Simulation summary

Crystal  Space group  System  experimental value  Theory  Computed bandgap [eV]
tetragonal Au$_{5}$Hf$_{3}$  P4/mmm  on the lattice of Ti3Au5  -  r2SCAN  0.0
tetragonal HfCs$_{2}$Br$_{5}$I  I4mm  +1% biaxial strain in the (110) plane  -  r2SCAN  3.1
Rh2Ni12CuAg  Cmmm  -  -  r2SCAN  0.0
InAlP2  P-4m2  at 2 GPa  Al0.5In0.5P (alloy, F-43m): smallest direct gap 2.61 eV (film, 6e+17 carriers per cm³, p-type cladding layer in laser structure, photoreflectance)  PBEsol  1.5
monoclinic LaAcBa$_{2}$O$_{4}$I$_{2}$  Pm  Amm2 order with 71% unlike pairs  -  HSE06  4.4
monoclinic Ga$_{4}$Al$_{2}$SbPAs$_{4}$  Cm  -  -  r2SCAN  1.1
rhombohedral Si$_{6}$H$_{12}$N$_{3}$OP  R3m  -  -  HSE06+D3  3.9
trigonal Mo$_{2}$SnS$_{3}$Se$_{3}$  P3m1  -  -  SCAN  0.0